Compound & Space group & System & Method & Remark & Result \\
\hline
Mn3Fe8Co & R32 & - & r2SCAN+rVV10 & - & mean density of states in a window of roughly ±0.4 eV centred on E$_{F}$ 1.219 states/eV per atom \\
AgZn$_{2}$GaS$_{4}$ & No. 31 & - & PBEsol & - & harmonic mean of the directional hole effective masses 0.448 m_0 \\
TiNb$_{2}$N$_{3}$ & No. 12 & - & PBEsol & - & mean density of states in a window of roughly ±0.4 eV centred on E$_{F}$ 0.436 states/eV per atom; Hill shear modulus 162.0 GPa; modulus of elasticity (Hill average) 416.3 GPa \\
LiCuBr$_{2}$ & No. 31 & - & PBEsol & - & V/N 23.0 Å3/atom \\
MgZr2P3Cl & P4/mmm & - & MACE-MPA-0 (machine-learned potential) & - & C44 35.38 GPa; Poisson's ratio (Voigt–Reuss–Hill average) 0.245; longitudinal sound speed in the polycrystalline material 6.529 km s⁻¹; speed of sound (shear waves, polycrystal) 3.793 km s⁻¹; elastic Debye temperature θ$_{D}$ 458.9 K \\
MoCo$_{2}$Al & No. 225 & - & EAM (force field) & - & V/N 13.7 Å3/atom \\
ordered W$_{0.5}$Mo$_{0.5}$O$_{3}$ & No. 225 & - & PET-OMat-S (machine-learned potential) & without LO-TO splitting & highest phonon wavenumber at q = 0 (without LO–TO splitting) 964 cm^-1 \\
Li$_{3}$BiS$_{3}$ & No. 161 & - & PBEsol & - & formation energy from the elements -0.98 eV/atom \\
MnFeNi$_{2}$ & No. 47 & (001) in-plane biaxial strain of +2.4%, no out-of-plane cell relaxation & PBEsol & not the ground state & mean density of states in a window of roughly ±0.2 eV centred on E$_{F}$ 1.319 states/eV per atom; Fermi velocity averaged over the Fermi surface 2.290 10⁵ m/s; spin polarization P close to the Fermi level 32.79 %; largest local magnetic moment (spin contribution) 2.372 Bohr magnetons; strain energy E$_{s}$ 17.02 meV/atom; avg. in-plane stress (+ = tension) 9.724 GPa \\
Ce$_{4}$AuPdCu$_{2}$ & No. 47 & external pressure of 3 GPa & PBE & - & mean density of states in a window of roughly ±0.2 eV centred on E$_{F}$ 2.129 states/eV per atom \\
CuP$_{2}$ & No. 14 & (010) in-plane biaxial strain of +1%, no out-of-plane cell relaxation & GLLB-SC & - & calculated smallest direct gap 1.562 eV \\
RuNi$_{2}$Si$_{6}$ & No. 164 & - & BLYP & - & mean density of states in a window of roughly ±0.2 eV centred on E$_{F}$ 0.252 states/eV per atom \\